PBEsol gives Sr2ZrRuO6 (I4/m) (remark: doubtful: the cell and its end members may not have kept one structure) a formation energy referenced to the I4/mcm phases of SrRuO3 and SrZrO3 of -15.29 meV per atom.